- Pb2ZnSe2Te (space group P-3m1, trigonal): PBEsol bulk modulus B_0 56 GPa
- Pd2Ni2GeSi (space group P4mm, tetragonal): r²SCAN atomic volume 13.0 Å3/atom
- Na2PdC2 (space group P-3m1), -1.2% uniaxial strain along [0001]: r²SCAN strain energy E_s 2.866 meV atom⁻¹, axial stress under uniaxial loading (tensile positive) -4.509 GPa
- CsScS2 (space group R-3m): DD-PBE0 calculated energy gap 2.89 eV
- YLa2Ga3 (space group P4/mmm, tetragonal): MACE-MPA-0 (machine-learned potential) E_f -0.60 eV/atom
- LaCo3Pd2 (space group Cmmm, orthorhombic), uniaxially strained by -3% along [010], zero transverse strain: MACE-MPA-0 (machine-learned potential) strain energy E_s 8.379 meV atom⁻¹, axial stress under uniaxial loading (tensile positive) -5.529 GPa
- SrHgF4 (space group P4/mmm, tetragonal): BLYP (remark: doubtful: the cell is unstable against strain in DFT) C44 3.27 GPa, Voigt-Reuss-Hill Poisson ratio ν_VRH 0.425
- NbOsBi (space group F-43m), on the lattice of NbOsSb: HSE06 calculated lowest direct band-gap energy E_dir 2.193 eV
- ZrPdAgSn (space group F-43m): r²SCAN atomic volume 18.7 Å3/atom
- ordered Mg0.5Hg0.5S (space group I4_1/amd, tetragonal): PET-OMAD-S (machine-learned potential) lowest optical-branch frequency at the BZ center (negative for an imaginary mode) 43.96 cm^-1
- Rb2LiBi (space group Cmcm, orthorhombic): r²SCAN lowest optical-branch frequency at the BZ center (negative for an imaginary mode) 39.45 cm^-1
- CdCuOS (space group P4/nmm, tetragonal), -1.5% (100) biaxial strain: PBEsol atomic volume 15.5 Å3/atom